Compound & Space group & Case & Method & Remark & Result \\
\hline
tetragonal AuAgIn & I4mm & Mg substitutional on In, with 20% magnesium & LDA & - & electronic DOS in a window of about ±0.4 eV centered on the Fermi energy 0.293 states/eV per atom \\
monoclinic SrGeBr$_4$ & C2 & Ga substitutional on Ge, 1 in every 6 substituted & OFR2 & - & net spin magnetic moment per cell 0.999 Bohr magnetons; largest atomic spin magnetic moment 0.363 Bohr magnetons \\
orthorhombic Sc$_3$Ir$_2$Cu & Cmmm & - & LDA & doubtful: it includes the strain energy of another functional's geometry & heat of formation -0.8 eV atom⁻¹ \\
(0 1 0)-oriented orthorhombic NiAgIn$_2$ surface & Imm2 & 6.5 Å thick film & r2SCAN & doubtful: the cell's symmetry or starting geometry may have kept it from a lower structure & electronic DOS in a window of about ±0.2 eV centered on the Fermi energy 0.421 states/eV per atom \\
orthorhombic CsLi$_2$Sb & Pmmn & - & r2SCAN & - & V/N 32 Å3/atom \\
(11-20)-oriented rhombohedral Mo$_2$AlC surface & R3m & 4.5 Å thick film & HSE06 & - & electronic DOS in a window of about ±0.2 eV centered on the Fermi energy 0.397 states/eV per atom \\
(0 1 0)-oriented monoclinic Ga$_3$Al$_2$NP$_4$ surface & Cm & 3.7 Å thick film & rMS-RPBEl & - & calculated E$_g$ (direct) 2.588 eV \\
tetragonal TaIrNiZn & I-4m2 & Cu substitutional on Ir, 1 in every 8 substituted & r2SCAN & - & electronic DOS in a window of about ±0.4 eV centered on the Fermi energy 0.490 states/eV per atom \\